compound	space group	system	theory	result
ordered In0.25Al0.75N	Amm2, orthorhombic	-2.4% uniaxial strain along [100]	PBEsol	average volume per atom 11.5 A^3/atom
Zr5TiO6	P-6, hexagonal	-	HSE06	average volume per atom 12.3 A^3/atom
InGaAl2P4	P-42m	+0.8% uniaxial strain along [001]	PBEsol	strain energy per atom 0.325 meV atom⁻¹; uniaxial stress (tension positive) 0.616 GPa
Cu5Sb	C2/m, monoclinic	-	PBEsol	minimum optical phonon frequency ω_min at the Γ point (imaginary modes negative) 85.67 cm⁻¹
Hg4BeS4Te	Imm2, orthorhombic	-	PBEsol	average volume per atom 24.3 A^3/atom
half-Heusler ScAuSn	F-43m, cubic	-	r2SCAN	calculated band gap 0.22 eV
VCrB2	Amm2, orthorhombic	at 10 GPa	GAM	calculated band gap 0.00 eV
In2Ga2PNAs2	Pm, monoclinic	-	MS1	formation enthalpy -0.16 eV/atom